Calculated properties

| Compound | Symmetry | Case | Method | Remark | Defect formation enthalpy ΔH_f [eV] |
|---|---|---|---|---|---|
| Nb10Ge7 | #162 | neutral V_Ge defect (6-fold site), 34-atom supercell, Ge-rich conditions | DFT (LDA) | doubtful: it includes the strain energy of another functional's geometry | 2.04 |
| Ti3Mo2Cu | #123 | neutral V_Mo defect, supercell size: 24 atoms, reference: pure elements | DFT-PBEsol | - | 1.95 |
| InGa5P6 | #6 | neutral V_Ga defect (site 2 of 5), supercell size: 24 atoms, reference: pure elements | vdW-DF-C09 | doubtful: it includes the strain energy of another functional's geometry | 4.09 |
| HfPtSi | P21/m | neutral Pt vacancy (next to 6 Hf, 2 Pt and 4 Si), 36-atom cell, from the pure elements | MACE-MPA-0 (machine-learned potential) | - | 2.68 |